Simulation summary

Crystal & Symmetry & System & Theory & Remark & Result \\
\hline
zinc blende GaN with Mg on 16.7% of the cation sites and Ge on 16.7% of the cation sites & - & stress-free, one quasi-random Ga32Mg8Ge8N48 cell & DFT-r2SCAN & not checked against measurements & a 4.519 angstrom \\
orthorhombic zirconium disilicide & No. 63 & tantalum diffusing by the vacancy mechanism, Zr-site substitution with a V_Zr partner, c < a < b setting & RPBE on r2SCAN geometries & not checked against measurements; activation energies built on it missed their lab check & migration barrier within the (010) plane 4.99 eV; upper bound on the migration barrier for three-dimensional diffusion 5.62 eV; highest transition-state energy among the impurity hops, referenced to the ground-state impurity–vacancy complex 4.99 eV \\
amorphous In-Ga-Zn-O (In:Ga:Zn = 1:3:6) & - & O atom (of a hydroxyl; neighbours Zn at 1.94 Å (which has 5 O), In at 2.19 Å (4 O), Ga at 2.32 Å (5 O); H at 0.988 Å; 0.99 Å from the defect) at interstitial H (charge -1; as a hydroxyl; nearest metals Zn at 2.4 Å, Zn at 2.4 Å, Ga at 2.6 Å, In at 2.7 Å and Ga at 3.0 Å) & HSE06 on r2SCAN geometries & such values missed their lab check; a learned potential made the glass; metals trap two of the electrons, and in HSE06 such forms are almost never as stable as charge +1; includes a lasting rearrangement of the glass & ¹⁷O QCC (C_Q) -5.03 MHz; electric-field-gradient (EFG) asymmetry η 0.18 \\
a-SiO$_{2}$ on a-InGaZnO$_{4}$ (model 2) & - & Si atom (bonded to 3 O at 1.63 to 1.65 Å and 1 Si at 2.37 Å; 1.4 Å from the defect's centre; 5.6 Å into the amorphous SiO2 from the interface) at an O vacancy (charge 0; 5.7 Å into the amorphous SiO2 from the interface) in a stack & PBEsol ΔSCF on HSE06 geometries & atoms' shifts narrowly missed their lab check; one small model of the interface; the frozen core made Si's shifts 12% too large in test molecules & Si 2p CLS vs. mean BE inside defect-free a-SiO$_{2}$ -0.35 eV; initial-state (IS) core-level shift ΔE$_{IS}$ of Si 2p, with the mean binding energy inside the defect-free amorphous SiO$_{2}$ taken as zero 0.05 eV; screening contribution to the Si 2p binding-energy shift with respect to the average inside the a-SiO$_{2}$ without the defect -0.40 eV \\
*CHNH → *HCN + *H over Pt(111) & - & - & harmonic transition-state theory on r2SCAN+rVV10//rev-vdW-DF2 & the same calculation in rev-vdW-DF2 missed its lab check on barriers & log₁₀ of the forward rate constant k$_{f}$ (s⁻¹) at 200 °C 1.0; log₁₀ of the forward rate constant k$_{f}$ (s⁻¹) at 300 °C 3.1; log₁₀ of the forward rate constant k$_{f}$ (s⁻¹) at 400 °C 4.6; log10 of the reverse rate coefficient in s⁻¹ per surface site at 300 °C, for unit coverages of the reacting species 5.3 \\
orthorhombic antipolar ZrO$_{2}$ (space group No. 61, Pbca) containing zinc on 3.12% of its cation sites and charge-balancing oxygen vacancies on 1.56% of its O sites & - & epitaxial constraint: polar phase (111), biaxial strain +2%, orientation of lowest energy for this phase, 1 SQS, Zr$_{31}$ZnO$_{63}$ & DFT-r2SCAN & not checked against measurements & energy difference from the polar Pca2_1 film, E − E$_{film}$(Pca2_1) 10.4 meV per formula unit \\
cubic tungsten & No. 223 & helium interstitial migration, exposed to helium at 1 bar, assuming the solute remains dilute and no compound precipitates & r2SCAN + harmonic transition-state theory & not checked against measurements; rough, as the barrier is comparable to kT & log10 permeability in atoms/(m·s) at 100 °C -63.5; log10 permeability in atoms/(m·s) at 400 °C -28.0; log10 permeability in atoms/(m·s) at 800 °C -11.6 \\
HfO$_{2}$ (polar orthorhombic, No. 29) doped with Sr and W on 6.25% and 6.25% of the cation sites respectively & - & mechanically free, single Hf$_{28}$Sr$_{2}$W$_{2}$O$_{64}$ SQS, monodomain, long axis as 1, polarization as 3, sign of P taken from the fluorite reference & DFT-r2SCAN & not checked against measurements & elastic stiffness constant C$_{11}$ 301 GPa; elastic stiffness constant C$_{22}$ 373 GPa; elastic stiffness constant C$_{33}$ 370 GPa; elastic stiffness constant C$_{23}$ 123 GPa; elastic stiffness constant C$_{13}$ 90 GPa; elastic stiffness constant C$_{12}$ 115 GPa \\
clean Co(0001) & - & surface Co atom (bonded to H and 9 Co; level with the adsorbate-free surface's top heavy atom; one of 2 alike) beside the adsorbed product of the step OH* → O* + H* (earlier: OH is adsorbed alone), surface coverage 1.19 nm⁻² & r2SCAN on r2SCAN+rVV10 geometries & the product may have lower forms & net Bader charge of the cobalt atom in the ground state 0.10 e; Bader charge on core-ionised Co, counting the hole's positive charge -0.03 e; ground-state μ$_{spin}$(Co) 1.85 μB; Co atomic spin moment (core-hole state) 0.48 μB \\
gas-phase reaction GaH2(SiH3) → GaH + SiH4 & - & - & transition-state theory on ωB97M-V//PBE0-D3(BJ) & not checked against measurements & log10[k∞(300 °C)/s⁻¹] -1.5; log10[k∞(400 °C)/s⁻¹] 0.6 \\
a Si dangling bond (backed by two N and one O) with added SH near the interface of Si4O5N2 on Si(001) & - & 4.1 Å into the amorphous Si4O5N2 from interface 1 & HISS & one site in one model; the site was built around H, so may be tight; a lower structure may be missing; not checked against measurements & passivation reaction energy (negative if exothermic) exchanging atoms with orthorhombic S8 and H2 molecules (Fermi level at mid-gap of Si) 0.05 eV; E(products) − E(reactants) for passivation by H$_{2}$S yielding 1/2 H$_{2}$, with ε$_{F}$ at silicon midgap 0.55 eV \\
a bilayer of α-In2Se3-type Ga2Te3 (fourfold side down) on α-In2Se3-type Ga2Te3 (fourfold side up) midway between AcBbA BcCaB and AcBbA CaAbC stacking & - & sites lettered from the bottom, anions in capitals & r2SCAN+rVV10 & not checked against measurements; a layer's own planes slip at some shifts, so it may keep its form only by symmetry & ΔE$_{stack}$ vs. AcBbA BcCaB 16.44 meV per unit cell; interlayer distance between facing atomic planes 3.678 angstrom \\
orthorhombic tantalum(V) nitride & No. 63 & iridium substituting for tantalum (Ir$_{\mathrm{Ta}}$), occupying 8f with 6 N neighbours at an average 2.09 Å & r2SCAN with HSE06 band edges & spin-orbit coupling matters here, and is left out; less sure for a partly filled d or f shell; a charge may not be stable & charge-state transition level (0/1−) referenced to the VBM 1.01 eV; charge-state transition level (0/1−) under the CBM 1.26 eV \\
ZnO:Ca (25 cat%), layered hexagonal structure with the layers fixed flat & - & in-plane cell vectors of the wurtzite phase's (0001) plane scaled by -3% biaxial strain, one special quasi-random Zn$_{36}$Ca$_{12}$O$_{48}$ cell & DFT-r2SCAN & not checked against measurements & total energy difference with respect to the wurtzite-phase film 267.4 meV per formula unit \\
Ta at the Σ3(112)[1$\bar{1}$0] symmetric tilt GB in fcc Rh & - & on Rh sites, solute coverage 1.41 atoms/nm² & LAK + Landauer transport & the same calculation in r2SCAN missed its lab check on pure metals' clean boundaries; the solute hardly binds there; the solute's site lies off the boundary plane; may not be converged & change in specific resistance relative to the clean grain boundary 0.066 fΩ m²; RA product 0.413 fΩ m²; ⟨R⟩, average electron reflection probability 49.1 %; area-normalised Landauer conductance, G/A 1.188 ×10¹⁵ S/m² \\
HfO2 & - & recoiling Hf atom, monoclinic baddeleyite structure, axes a < b < c, β = 99°, bonded to 7 O, 192-atom cell at 0 K, kicked along [-1 -0.09 0.02], 47° from pointing at a bonded neighbour, on a line that passes 0.8 Å from the O atom 3.5 Å ahead, one trajectory after a recoil of 51.4 eV & HSE06 on r2SCAN geometries & not checked against measurements & maximum potential energy along the trajectory relative to the perfect crystal 34.20 eV \\